Simulation summary

According to DFT (r2SCAN), Sr2Ni2In [C2/c] has a states at the Fermi level per eV per atom of its element (Sr 4d) of 0.31, a states at the Fermi level per eV per atom of its element (Ni 3d) of 0.51, a states at the Fermi level per eV per atom of its element (In 5s) of 0.032 and a states at the Fermi level per eV per atom of its element (In 5p) of 0.66.
At the DFT (r2SCAN) level, orthorhombic Y₂AuAs [Cmcm, No. 63] shows a states at the Fermi level per eV per atom of its element (Y 4d) of 0.53, a states at the Fermi level per eV per atom of its element (Au 5d) of 0.044, a states at the Fermi level per eV per atom of its element (As 4s) of 0.004 and a states at the Fermi level per eV per atom of its element (As 4p) of 0.059.
According to r2SCAN+rVV10, AsTe5 [Cmmm] has a states at the Fermi level per eV per atom of its element (As 4s) of 0.056, a states at the Fermi level per eV per atom of its element (As 4p) of 0.22, a states at the Fermi level per eV per atom of its element (Te 5s) of 0.029 and a states at the Fermi level per eV per atom of its element (Te 5p) of 0.49.
At the DFT (r2SCAN) level, HfFeRuGa [I-4m2] shows a states at the Fermi level per eV per atom of its element (Hf 5d) of 0.092, a states at the Fermi level per eV per atom of its element (Fe 3d) of 0.35, a states at the Fermi level per eV per atom of its element (Ru 4d) of 0.15, a states at the Fermi level per eV per atom of its element (Ga 4s) of 0.003 and a states at the Fermi level per eV per atom of its element (Ga 4p) of 0.063.
According to DFT (r2SCAN), tetragonal CrGa₂ [P4/mmm, No. 123] has a states at the Fermi level per eV per atom of its element (Cr 3d) of 0.86, a states at the Fermi level per eV per atom of its element (Ga 4s) of 0.071 and a states at the Fermi level per eV per atom of its element (Ga 4p) of 0.23.
At the DFT (r2SCAN) level, orthorhombic IrPd₂In₃ [Cmmm, No. 65] shows a states at the Fermi level per eV per atom of its element (Ir 5d) of 0.87, a states at the Fermi level per eV per atom of its element (Pd 4d) of 0.25, a states at the Fermi level per eV per atom of its element (In 5s) of 0.059 and a states at the Fermi level per eV per atom of its element (In 5p) of 0.28.
According to DFT (r2SCAN), LaY3Au4 [R-3m] has a states at the Fermi level per eV per atom of its element (La 5d) of 0.85, a states at the Fermi level per eV per atom of its element (La 4f) of 0.091, a states at the Fermi level per eV per atom of its element (Y 4d) of 0.56 and a states at the Fermi level per eV per atom of its element (Au 5d) of 0.068.
At the DFT (r2SCAN) level, tetragonal HfWMn₂ [P4/mmm, No. 123] shows a states at the Fermi level per eV per atom of its element (Hf 5d) of 0.14, a states at the Fermi level per eV per atom of its element (W 5d) of 0.16 and a states at the Fermi level per eV per atom of its element (Mn 3d) of 0.23.
At the DFT (r2SCAN) level, orthorhombic Mg₂Pd₃Zn [Cmmm, No. 65] shows a states at the Fermi level per eV per atom of its element (Pd 4d) of 0.10 and a states at the Fermi level per eV per atom of its element (Zn 3d) of 0.006.
According to DFT (r2SCAN), orthorhombic YInGe [Cmcm, No. 63] has a states at the Fermi level per eV per atom of its element (Y 4d) of 0.38, a states at the Fermi level per eV per atom of its element (In 5s) of 0.080, a states at the Fermi level per eV per atom of its element (In 5p) of 0.091, a states at the Fermi level per eV per atom of its element (Ge 4s) of 0.023 and a states at the Fermi level per eV per atom of its element (Ge 4p) of 0.33.
According to DFT (r2SCAN), monoclinic AgAuZn₄ [C2/m, No. 12] has a states at the Fermi level per eV per atom of its element (Ag 4d) of 0.026, a states at the Fermi level per eV per atom of its element (Au 5d) of 0.045 and a states at the Fermi level per eV per atom of its element (Zn 3d) of 0.005.
According to DFT (r2SCAN), cubic Hf₂CoNi [Fm3̄m, No. 225] has a states at the Fermi level per eV per atom of its element (Hf 5d) of 0.70, a states at the Fermi level per eV per atom of its element (Co 3d) of 0.30 and a states at the Fermi level per eV per atom of its element (Ni 3d) of 0.63.
According to DFT (r2SCAN), trigonal AgZn₆Al₃ [P3̄m1, No. 164] has a states at the Fermi level per eV per atom of its element (Ag 4d) of 0.026, a states at the Fermi level per eV per atom of its element (Zn 3d) of 0.008 and a states at the Fermi level per eV per atom of its element (Al 3p) of 0.22.
At the DFT (r2SCAN) level, D8₈ Mn₅Si₃ shows a states at the Fermi level per eV per atom of its element (Mn 3d) of 0.42 and a states at the Fermi level per eV per atom of its element (Si 3p) of 0.13.
According to DFT (r2SCAN), trigonal Zn₂Al₇ [P3̄1m, No. 162] has a states at the Fermi level per eV per atom of its element (Zn 3d) of 0.017 and a states at the Fermi level per eV per atom of its element (Al 3p) of 0.27.
According to DFT (r2SCAN), tetragonal ScFeCoP₂ [I4̄m2, No. 119] has a states at the Fermi level per eV per atom of its element (Sc 3d) of 0.54, a states at the Fermi level per eV per atom of its element (Fe 3d) of 0.81, a states at the Fermi level per eV per atom of its element (Co 3d) of 0.47 and a states at the Fermi level per eV per atom of its element (P 3p) of 0.12.
According to DFT (r2SCAN), orthorhombic Ba₂Ga₃Sn [Fmmm, No. 69] has a states at the Fermi level per eV per atom of its element (Ba 5d) of 0.41, a states at the Fermi level per eV per atom of its element (Ga 4s) of 0.003, a states at the Fermi level per eV per atom of its element (Ga 4p) of 0.22, a states at the Fermi level per eV per atom of its element (Sn 5s) of 0.006 and a states at the Fermi level per eV per atom of its element (Sn 5p) of 0.22.
According to DFT (r2SCAN), Mn3Pt4Cu [Pmmm] has a states at the Fermi level per eV per atom of its element (Mn 3d) of 0.11, a states at the Fermi level per eV per atom of its element (Pt 5d) of 0.20 and a states at the Fermi level per eV per atom of its element (Cu 3d) of 0.12.
At the DFT (r2SCAN) level, hexagonal EuHg₃ [P6₃/mmc, No. 194] shows a states at the Fermi level per eV per atom of its element (Eu 5d) of 0.96, a states at the Fermi level per eV per atom of its element (Eu 4f) of 0.28 and a states at the Fermi level per eV per atom of its element (Hg 5d) of 0.013.
At the DFT (r2SCAN) level, LaNiPd [P-6m2] shows a states at the Fermi level per eV per atom of its element (La 5d) of 0.66, a states at the Fermi level per eV per atom of its element (La 4f) of 0.055, a states at the Fermi level per eV per atom of its element (Ni 3d) of 1.27 and a states at the Fermi level per eV per atom of its element (Pd 4d) of 0.48.
At the DFT (r2SCAN) level, hexagonal Pt₂SnSb [P6̄m2, No. 187] shows a states at the Fermi level per eV per atom of its element (Pt 5d) of 0.26, a states at the Fermi level per eV per atom of its element (Sn 5s) of 0.079, a states at the Fermi level per eV per atom of its element (Sn 5p) of 0.28, a states at the Fermi level per eV per atom of its element (Sb 5s) of 0.041 and a states at the Fermi level per eV per atom of its element (Sb 5p) of 0.40.
At the DFT (r2SCAN) level, tetragonal CrAg₃Au₁₂ [P4/mmm, No. 123] shows a states at the Fermi level per eV per atom of its element (Cr 3d) of 0.43, a states at the Fermi level per eV per atom of its element (Ag 4d) of 0.038 and a states at the Fermi level per eV per atom of its element (Au 5d) of 0.089.
At the DFT (r2SCAN) level, orthorhombic Mg₈RuAu₂ [Immm, No. 71] shows a states at the Fermi level per eV per atom of its element (Ru 4d) of 0.93 and a states at the Fermi level per eV per atom of its element (Au 5d) of 0.034.
At the DFT (r2SCAN) level, FeSi [Pm-3m] shows a states at the Fermi level per eV per atom of its element (Fe 3d) of 0.24 and a states at the Fermi level per eV per atom of its element (Si 3p) of 0.010.
At the DFT (r2SCAN) level, tetragonal Sr₂NiIr₃As₄ [P4̄m2, No. 115] shows a states at the Fermi level per eV per atom of its element (Sr 4d) of 0.32, a states at the Fermi level per eV per atom of its element (Ni 3d) of 0.90, a states at the Fermi level per eV per atom of its element (Ir 5d) of 0.63, a states at the Fermi level per eV per atom of its element (As 4s) of 0.027 and a states at the Fermi level per eV per atom of its element (As 4p) of 0.34.
At the DFT (r2SCAN) level, Ni8Ir2Ge [C2/m] shows a states at the Fermi level per eV per atom of its element (Ni 3d) of 1.14, a states at the Fermi level per eV per atom of its element (Ir 5d) of 1.06, a states at the Fermi level per eV per atom of its element (Ge 4s) of 0.055 and a states at the Fermi level per eV per atom of its element (Ge 4p) of 0.17.
According to DFT (r2SCAN), tetragonal Rh₃Zn₂Ga [P4/mmm, No. 123] has a states at the Fermi level per eV per atom of its element (Rh 4d) of 0.50, a states at the Fermi level per eV per atom of its element (Zn 3d) of 0.018, a states at the Fermi level per eV per atom of its element (Ga 4s) of 0.017 and a states at the Fermi level per eV per atom of its element (Ga 4p) of 0.14.
According to DFT (r2SCAN), cubic Ca₆Ge₂ON [Fm3̄m, No. 225] has a states at the Fermi level per eV per atom of its element (Ca 3d) of 0.28, a states at the Fermi level per eV per atom of its element (Ge 4s) of 0.005, a states at the Fermi level per eV per atom of its element (Ge 4p) of 1.45, a states at the Fermi level per eV per atom of its element (O 2p) of 0.027 and a states at the Fermi level per eV per atom of its element (N 2p) of 0.074.
At the DFT (r2SCAN) level, rhombohedral Zr₂GeSb [R3̄m, No. 166] shows a states at the Fermi level per eV per atom of its element (Zr 4d) of 0.81, a states at the Fermi level per eV per atom of its element (Ge 4s) of 0.009, a states at the Fermi level per eV per atom of its element (Ge 4p) of 0.12, a states at the Fermi level per eV per atom of its element (Sb 5s) of 0.008 and a states at the Fermi level per eV per atom of its element (Sb 5p) of 0.18.
According to DFT (r2SCAN), hexagonal YNi₃Ga₂ [P6/mmm, No. 191] has a states at the Fermi level per eV per atom of its element (Y 4d) of 0.51, a states at the Fermi level per eV per atom of its element (Ni 3d) of 0.44, a states at the Fermi level per eV per atom of its element (Ga 4s) of 0.025 and a states at the Fermi level per eV per atom of its element (Ga 4p) of 0.31.
At the DFT (r2SCAN) level, tetragonal TaRhAuZn [P4mm, No. 99] shows a states at the Fermi level per eV per atom of its element (Ta 5d) of 0.90, a states at the Fermi level per eV per atom of its element (Rh 4d) of 0.25, a states at the Fermi level per eV per atom of its element (Au 5d) of 0.10 and a states at the Fermi level per eV per atom of its element (Zn 3d) of 0.008.
According to DFT (r2SCAN), tetragonal Pr₂Pt₂In [P4/mbm, No. 127] has a states at the Fermi level per eV per atom of its element (Pr 5d) of 0.72, a states at the Fermi level per eV per atom of its element (Pt 5d) of 0.20, a states at the Fermi level per eV per atom of its element (In 5s) of 0.053 and a states at the Fermi level per eV per atom of its element (In 5p) of 0.71.